Simulation summary

Q: What does PBEsol give for Ga₂InSb₃ in C222₁, No. 20?
A: The density of states within about 0.4 eV of the Fermi energy is 0.443 states/eV per atom.

Q: What does r2SCAN give for Au-site In (4-fold site) in Al₄Au₃SbSr₂ in P4̄m2, No. 115 (1 in 12)?
A: The substitution energy E_sub is 0.58 eV.

Q: What does PBEsol give for an Al₃MnNi₂(110) slab in P4/mmm, No. 123 (4.0 Å film)?
A: The workfunction is 4.69 eV.

Task: estimate the r2SCAN result for Mo-site Ir in wolframite-type MoNiO₄ (1 in 4) (remark: not the ground state).
Answer: a-axis lattice constant 4.522 angstrom, b lattice parameter 5.609 angstrom, c lattice constant 4.901 angstrom, mean dopant–neighbour distance over the 6 closest atoms 1.944 angstrom and atomic volume change ΔΩ/Ω_0 -1.222 %